compound; system; theory; remark; result
Q³ α-cristobalite SiO₂(101) surface (4.9 SiOH nm⁻²); "band of the Si-O stretch of OH bonded to Si (mixed with the rock of CH3 bonded to C; motion of the slab's own bonds; the higher in wavenumber of 2 such; 2 modes per cell) at the reacting site after the step O-SiMe3* + ZnEt2 → O-ZnEt* + SiMe3Et (earlier: SiMe3(NMe2) binds at O-H and loses NMe2 as HNMe2), 1.6 nm² cell"; r2SCAN+rVV10; "not checked against measurements; the product may have lower forms"; IR band intensity per simulation cell (electric field along the surface normal) 40 km/mol
GaAs(110) with OH and H coadsorbed one per site on all first-layer Ga and As atoms respectively; "band of the bend of OH bonded to Ga (the lower in wavenumber of 2 such; 2 modes per cell) at the reacting site after the step O-H* + MoO2Cl2 → O-MoO2Cl* + HCl, 1.4 nm² cell"; PBEsol; "not checked against measurements; the product may have lower forms"; IR band intensity per simulation cell (electric field along the surface normal) 120 km/mol
pristine Ir(111) slab; "band of the C-C stretch of CH bonded to two C and Co (mixed with the bend of CH bonded to two C and Co; the higher in wavenumber of 2 such; 2 modes per cell) at the reacting site after the step CoCp(CO)2 → Co(C5H5)(CO)* + CO*, 1.0 nm² cell"; PBEsol; "not checked against measurements; the product may have lower forms"; IR band intensity per simulation cell (electric field along the surface normal) 0.3 km/mol
amorphous InGaZnO₄ surface model (OH coverage = 6.9 nm⁻²); "band of the bend of OH bonded to Ga and In (mixed with the antisymmetric deformation of SiH3 bonded to O; the higher in wavenumber of 2 such; 2 modes per cell) at the reacting site before the step O-H* + O-SiH3* → (O)2SiH2* + H2 (earlier: SiH3(NiPr2) binds at O-H and loses NiPr2 as HNiPr2), 1.2 nm² cell"; PBEsol; "not checked against measurements; one small patch, and a learned potential made the glass; rough, from few k-points"; total in-plane IR intensity per cell (both components added) 540 km/mol
pristine Ru(0001) slab; band of the twist of CH2 bonded to C and three Ru (one mode per cell) at the reacting site after the step ZnEt2 → ZnEt* + Et*, 1.0 nm² cell; rev-vdW-DF2; "not checked against measurements; the product may have lower forms"; IR band intensity per simulation cell (electric field along the surface normal) 0.0 km/mol
clean (100) face of silicon with p(2×2)-ordered buckled dimers; band of the Si-Cl stretch of Cl bonded to Si (2 modes per cell) at the reacting site after the step HfCl3* → HfCl2* + Cl* (earlier: HfCl4 dissociates at its bond to Cl), 1.2 nm² cell; PBEsol; "not checked against measurements; the product may have lower forms"; IR band intensity per simulation cell (electric field along the surface normal) 29 km/mol
hydroxylated monoclinic HfO2(-111), with 2.3 terminal OH and 2.3 bridging OH per nm²; "band of the bend of OH bonded to two Hf (the highest in wavenumber of 4 such; one mode per cell) at the reacting site after the step O-H* + Si(nPr)Cl3 → O-Si(nPr)Cl2* + HCl, 1.3 nm² cell"; r2SCAN+rVV10; "not checked against measurements; the product may have lower forms"; IR band intensity per simulation cell (electric field along the surface normal) 3.0 km/mol
hydroxylated bixbyite-phase In₂O₃(111) with 3.4 × 10¹⁴ bridging OH per cm²; "band of the antisymmetric Si-C stretch of CH3 bonded to Si (mixed with the rock of CH3 bonded to Si; one mode per cell) at the reacting site after the step O-H* + SiMe3(NMe2) → O-SiMe3* + HNMe2, 1.8 nm² cell"; PBEsol; "not checked against measurements; the product may have lower forms; rough, from few k-points"; total in-plane IR intensity per cell (both components added) 1.2 km/mol